Simulation summary

At the r2SCAN, averaged at 300 K level, Mg2P2Se6 (R-3) shows a ⟨m_h*⟩ of 1.03 m_e.

According to r2SCAN+rVV10, LiBC (#194) has a net magnetic moment μ of 0.00 μB/atom.

At the r2SCAN+rVV10 level, BaCrS2Br (P4/mmm) shows a largest site-resolved magnetic moment of 2.89 Bohr magnetons, a μ_0M of 0.00 T, a spin polarization ratio at the Fermi energy (absolute value) of 0.0 % and a FM stabilisation energy against the most favourable competing order of -86 meV per magnetic atom.

At the DFT-PBEsol level, K4Ga3AlSi4O16 (I-4) shows a highest longitudinal piezoelectric stress constant of 0.49 C/m2, a highest longitudinal piezoelectric charge constant of 10.3 pC/N, a maximum piezoelectric voltage constant g_33 of 167.6 mV m/N, a largest shear piezoelectric strain constant of 22.6 pC/N, a piezoelectric d coefficient for hydrostatic loading of 0.0 pC/N and a maximum thickness-extensional electromechanical coupling k_t² of 5.6 %.

According to DFT (r2SCAN), ZrIrGe (#62) has a net magnetic moment μ of 0.00 μB/atom.

When BaTiO3 (Pm-3m) is measured, the band gap is 3.41 eV (thermal gap from high-temperature equilibrium conductivity (above 600 C), conductivity minimum vs PO2). At the hybrid DFT (HSE06) level, cubic perovskite BaTiO3 shows a calculated E_g^dir of 3.32 eV.

According to r2SCAN+D4, Ga9Sb7H2Te2 (#38) has a mean atomic volume of 27.4 A^3/atom.

According to DFT (r2SCAN), Ga3(AsO4)(PO4)2 (#82) has a ΔH_f of -2.08 eV/atom.